Simulation summary

formula & symmetry & theory & result \\
\hline
triclinic C$_{21}$H$_{14}$N$_2$OS & P$\bar{1}$, no. 2 & r²SCAN+rVV10 & mean Bader charge (C) 0.11 e; mean Bader charge (H) 0.07 e; mean Bader charge (O) -1.24 e; mean Bader charge (N) -1.27 e; mean Bader charge (S) 0.36 e \\
tetragonal Y$_2$CaGe$_2$ & P4/mbm, no. 127 & r2SCAN meta-GGA & mean Bader charge (Ca) 1.24 e; mean Bader charge (Y) 1.37 e; mean Bader charge (Ge) -1.85 e \\
monoclinic Cd$_2$Ba$_2$Sb$_3$ & C2/m, no. 12 & r²SCAN+rVV10 & mean Bader charge (Ba) 1.30 e; mean Bader charge (Cd) 0.25 e; mean Bader charge (Sb) -1.04 e \\
tetragonal AgIr$_2$Y$_3$ & P4/mmm, no. 123 & r2SCAN meta-GGA & mean Bader charge (Y) 1.66 e; mean Bader charge (Ir) -1.90 e; mean Bader charge (Ag) -1.19 e \\
tetragonal Rb$_2$N$_3$Br & P4/mbm, no. 127 & r²SCAN+rVV10 & mean Bader charge (Rb) 0.85 e; mean Bader charge (N) -0.29 e; mean Bader charge (Br) -0.83 e \\
hexagonal Er$_5$Ge$_3$C & P6$_3$/mcm, no. 193 & r2SCAN meta-GGA & mean Bader charge (Er) 1.56 e; mean Bader charge (Ge) -1.91 e; mean Bader charge (C) -2.07 e \\
monoclinic Zn$_2$Sr$_6$Ba & C2/m, no. 12 & r2SCAN meta-GGA & mean Bader charge (Ba) 0.83 e; mean Bader charge (Sr) 0.60 e; mean Bader charge (Zn) -2.22 e \\
triclinic Ir$_3$Co$_4$ & P$\bar{1}$, no. 2 & r2SCAN meta-GGA & mean Bader charge (Co) 0.43 e; mean Bader charge (Ir) -0.57 e \\